Computed values

Formula, Functional, Remark, "Common logarithm of the rate constant of the back reaction in s⁻¹ per site, at 300 °C and unit coverages"
reaction cyclo[CH(Si)CHCHCHCH]* → (Cp)* + Si* on Ni-terminated δ-Ni2Si(100) (axes b < a < c), harmonic transition-state theory on rev-vdW-DF2, this method missed its lab check on barriers; the surface itself rearranges, 9.0
the reaction Al(CH3)3Br* → Al(CH3)3* + Br* on W(110), harmonic transition-state theory on r2SCAN+rVV10//rev-vdW-DF2, "the same calculation in rev-vdW-DF2 missed its lab check on barriers; no saddle, as the path falls straight to the products; further bonds break past the saddle", 11.7